Computed values

Compound	System	Functional	Wiberg bond order from Mg to the ligand's O	Wiberg bond order from Mg to hydroxide	Lowest Wiberg bond order from Mg to water	Highest Wiberg bond order from Mg to water
aqueous-phase [Mg(H3SiO4)(OH)(H2O)4]	octahedral, singlet, ligand bound by 1 O, protonated at O ×3; ligand, in any protonation state: silicate	ωB97M-V/SMD//B3LYP-D4 with no outer waters	0.12	0.12	0.07	0.09